First-principles data

MgO (magnesium oxide) (Fm-3m), N substituting for O complexed with a Mg-site vacancy (N_O–V_Mg), charge +1, spin 1, about Cs symmetry, nucleus: Mg with 5 O at 1.94 to 2.16 Å and 1 N at 2.17 Å, 2.17 Å from the atom with the most spin by HSE06 => quadrupole coupling eQVzz/h of ²⁵Mg 3.66 MHz, field-gradient asymmetry η 0.03, net spin on the atom (in its Voronoi cell) 0.025 electrons, net s spin on the atom (in its PAW sphere) -0.001 electrons, net p spin on the atom (in its PAW sphere) 0.002 electrons, net d spin on the atom (in its PAW sphere) 0.004 electrons